| crystal | case | theory | zero-point energy change on adsorption [eV] | net Bader charge on the adsorbate [e] | work function change on adsorption (one adsorbate per 1.11 nm²) [eV] | highest harmonic wavenumber of the adsorbate [cm-1] |
|---|---|---|---|---|---|---|
| Hacac/Mo(321) adsorption system | Hacac: acetylacetone (enol) | rev-vdW-DF2 | 0 | -0.93 | -0.65 | 3555 |